DFT results

We ran RPBE on in-plane Cu diffusion at the Rh(111)/TiN(111) coincidence interface (N-terminated TiN) (16:13 coincidence cell, rotation angle 13.9°, TiN strained by -0.4% and -0.4%) (remark: the same calculation in r2SCAN missed its lab check; an idealized interface) and found that its activation energy for diffusion along [-101] (including any defect formation energy) is 1.71 eV, its activation energy for diffusion along [1-21] (including any defect formation energy) is 1.71 eV, its activation energy in the easiest direction minus the bulk value is -1.50 eV and its minimum Q_gb plus segregation energy, relative to lattice diffusion is -1.96 eV.
When F diffusion along the Σ11 (332)[1-10] symmetric tilt grain boundary in bcc W is calculated with RPBE (remark: the same calculation in r2SCAN missed its lab check), the activation energy for diffusion along [1-10] (including any defect formation energy) is 2.39 eV, the activation energy for diffusion along [11-3] (including any defect formation energy) is 0.93 eV, the activation energy in the easiest direction minus the bulk value is -0.21 eV and the minimum Q_gb plus segregation energy, relative to lattice diffusion is -2.92 eV.
When volume diffusion of Ag in fcc Rh is calculated with r2SCAN (remark: this method missed its lab check), the total activation energy for diffusion is 3.45 eV.
We ran r2SCAN on Ge diffusion along the (10-12)[1-210] symmetric tilt grain boundary in hcp Ru (remark: this method missed its lab check) and found that its activation energy for diffusion along [1-210] (including any defect formation energy) is 3.41 eV and its activation energy for diffusion along [10-1-1] (including any defect formation energy) is 3.91 eV.
We ran r2SCAN on W diffusion along the coincidence interface of Ru(0001) with N-terminated wurtzite AlN(000-1) (4:3 coincidence cell, rotation angle 30°, AlN strained by 0.5% and 0.5%) (remark: this method missed its lab check; an idealized interface) and found that its activation energy for diffusion along [2-1-10] (including any defect formation energy) is 3.18 eV, its activation energy for diffusion along [01-10] (including any defect formation energy) is 3.18 eV, its activation energy in the easiest direction minus the bulk value is -2.08 eV and its minimum Q_gb plus segregation energy, relative to lattice diffusion is -2.55 eV.
We ran RPBE on N diffusion along the coincidence interface of W(001) with TiN(001) (8:9 coincidence cell, rotation angle 45°, TiN strained by -0.2% and -0.2%) (remark: the same calculation in r2SCAN missed its lab check; an idealized interface; metastable, as the host can rebuild around the defect) and found that its activation energy for diffusion along [010] (including any defect formation energy) is 2.23 eV, its activation energy for diffusion along [-100] (including any defect formation energy) is 2.23 eV, its activation energy in the easiest direction minus the bulk value is 1.56 eV and its minimum Q_gb plus segregation energy, relative to lattice diffusion is -1.59 eV.
We ran RPBE on Nb diffusion along the Σ7 (321)[-111] symmetric tilt grain boundary in bcc Mo (remark: the same calculation in r2SCAN missed its lab check) and found that its activation energy for diffusion along [-111] (including any defect formation energy) is 2.95 eV and its activation energy for diffusion along [1-45] (including any defect formation energy) is 3.40 eV.
We ran r2SCAN on Sn diffusion along the coincidence interface of Cu(111) with N-terminated WC-type TaN(0001) (4:3 coincidence cell, rotation angle 30°, TaN strained by -0.6% and -0.6%) (remark: this method missed its lab check; an idealized interface) and found that its activation energy for diffusion along [-101] (including any defect formation energy) is 1.01 eV, its activation energy for diffusion along [1-21] (including any defect formation energy) is 1.01 eV, its activation energy in the easiest direction minus the bulk value is -0.66 eV and its minimum Q_gb plus segregation energy, relative to lattice diffusion is -0.60 eV.
When O diffusing along the (10-11)[1-210] STGB of hcp Ti is calculated with RPBE (remark: the same calculation in r2SCAN missed its lab check), the activation energy for diffusion along [1-210] (including any defect formation energy) is 1.73 eV, the activation energy for diffusion along [10-1-2] (including any defect formation energy) is 1.81 eV, the activation energy in the easiest direction minus the bulk value is -0.20 eV and the minimum Q_gb plus segregation energy, relative to lattice diffusion is -0.24 eV.
We ran r2SCAN on GB diffusion of Cl in fcc Cu, Σ9 (221)[1-10] symmetric tilt boundary (remark: this method missed its lab check) and found that its activation energy for diffusion along [1-10] (including any defect formation energy) is 0.64 eV and its activation energy for diffusion along [11-4] (including any defect formation energy) is 0.72 eV.
We ran PBEsol on interfacial diffusion of Zr at the Mo(110)/TiN(111) coincidence interface with Ti-terminated TiN (14:13 coincidence cell, rotation angle 0.8°, TiN strained by 0.2% and -2.7%) (remark: the same calculation in r2SCAN missed its lab check; an idealized interface) and found that its activation energy for diffusion along [-111] (including any defect formation energy) is 4.19 eV, its activation energy for diffusion along [1-12] (including any defect formation energy) is 4.19 eV, its activation energy in the easiest direction minus the bulk value is 0.01 eV and its minimum Q_gb plus segregation energy, relative to lattice diffusion is 0.13 eV.
When Ti diffusion along the coincidence interface of Ru(0001) with Ti-terminated TiN(111) (16:13 coincidence cell, rotation angle 13.9°, TiN strained by 0.3% and 0.3%) is calculated with PBEsol (remark: the same calculation in r2SCAN missed its lab check; an idealized interface), the activation energy for diffusion along [2-1-10] (including any defect formation energy) is 4.32 eV, the activation energy for diffusion along [01-10] (including any defect formation energy) is 4.32 eV, the activation energy in the easiest direction minus the bulk value is -1.00 eV and the minimum Q_gb plus segregation energy, relative to lattice diffusion is -1.20 eV.